Simulation summary

## tetragonal Ga2Al4P3Bi3 (P-4m2)
DFT (PBEsol) results
computed band gap: 0.0 eV

## rhombohedral SnSTe (R-3m)
r2SCAN+D3(BJ) results
density of states within about 0.2 eV of the Fermi energy: 0.248 states/eV per atom